full matrix elements in PBEsol, on HSE06's bands predicts that CuPN2 [I-42d] has a μe from full e–ph matrix elements of 700 cm²/Vs and a hole mobility calculated with full matrix elements of 15 cm²/Vs. full matrix elements in PBEsol, on HSE06's bands gives Rb2BaBr4 [I-42d] a μe from full e–ph matrix elements of 36 cm²/Vs and a hole mobility calculated with full matrix elements of 1 cm²/Vs. full matrix elements in PBEsol, on HSE06's bands predicts that aluminum arsenide (AlAs) has a μe from full e–ph matrix elements of 500 cm²/Vs. full matrix elements in PBEsol, on HSE06's bands predicts that 1T-tin diselenide has a μe from full e–ph matrix elements of 90 cm²/Vs. full matrix elements in PBEsol, on HSE06's bands gives ZnSiAsP [Cc] (carriers: electrons) a μe from full e–ph matrix elements of 630 cm²/Vs. full matrix elements in PBEsol, on HSE06's bands predicts that Cu2InBS4 [I-4] has a μe from full e–ph matrix elements of 440 cm²/Vs.